Calculated properties

Calculations on FrKF4 (C2/c) with DFT (r2SCAN) yield a me* (DOS) of 43 m₀, an effective density of states at the conduction band edge at 300 K of 7.2e+21 cm^-3, an energy separation to the next conduction band of the same spin of 0.00 eV, a hole mass of 28 m₀, a hole DOS effective mass of 15 m₀ and a VB effective density of states at 300 K of 1.5e+21 cm^-3. Calculations on Rb2PdS2 (#71) with r²SCAN+rVV10 yield an energy above the convex hull of 0.0 meV per atom, an energy of cohesion of 3.52 eV per atom and a density ρ of 4.39 g/cc. With DFT (r2SCAN), we obtain for MgNiPt4Ga2 (#123) a formation energy from the elements of -0.7 eV per atom. With r²SCAN+rVV10, we obtain for SrIrSb2 (#63) a ρλ along the worst axis of 38.4 ×10⁻¹⁶ Ω m².